First-principles data

When intermetallic SnPb3 (space group Cm) is calculated with DFT-PBE, the mean atomic volume is 42.2 Å3/atom. When GeSi4C4Sn (space group R3m) is calculated with DFT-r2SCAN, the lattice constant a is 3.281 Å and the unit cell dimension c is 42.19 Å. We ran DFT-PBEsol on an intermetallic FeCo2(0001) slab (space group P-3m1) (d_slab = 12.3 Å) and found that its work function φ is 4.83 eV. We ran DFT-PBEsol on the (110) surface of beta-cristobalite SiO2 (space group I-42d) (8.8 Å film) and found that its specific surface energy is 2.04 J/m2. Experiment gives SiO2 (amorphous) a mean surface energy of 0.259 J/m² (296 K, surface in air, HF solution calorimetry). When Ca3Ag3SbPAs (space group P-6) is calculated with PBE0 (remark: doubtful: it includes the strain energy of another functional's geometry), the E_mix (ref. Ca3Ag3P2As and Ca3Ag3Sb2As, both P31m) is 11.46 meV/atom. When the (010) surface of AlBN2 (space group Pmc21) (5.0 Å film) is calculated with DFT (LDA), the calculated Eg is 2.00 eV. When the manganese zinc nitride Mn3ZnN (space group Pm-3m) is calculated with r2SCAN+rVV10, the D(E) averaged from about 0.4 eV below to about 0.4 eV above EF is 0.682 states/eV per atom, the spin polarization near the Fermi level is -11.35 % and the maximum local spin moment is 2.900 μ_B. Measurements on Mn3ZnN (phase not stated) find an ordered moment of 0.61 μB (for Mn, Mn_I site (two-thirds of Mn), low-temperature phase below 140 K, neutron diffraction). We ran DFT-PBE on MgCdZn3O5 (space group Cm) and found that its E_mix (ref. Mg2Zn3O5 and Cd2Zn3O5, both Imm2) is -1.067 meV/atom.